First-principles data

KNa4Ba (P-6m2, #187) by PBE+D3 => average DOS within approximately ±0.4 eV of the Fermi level 0.746 states/eV per atom
ordered Sc0.5Al0.5N(010) (Pna2_1, #33), film thickness 13.7 Å by r²SCAN+rVV10 => E_vac − E_VBM 4.79 eV
BaCu (P63/mmc) by DFT-r2SCAN (remark: doubtful: the average over energy may be far from the value at the Fermi level itself, and can even change the other way) => average DOS within approximately ±0.4 eV of the Fermi level 0.769 states/eV per atom
HfN (P63/mmc) by DFT-PBE => unit cell dimension a 3.156 Å, c 5.446 Å, mass per unit volume 13.61 g/cm³, mean nearest-neighbor separation 2.274 Å, shortest nearest-neighbor distance 2.274 Å; vs lab value: HfN (Fm-3m): density = 14 g/cm³ (theoretical density)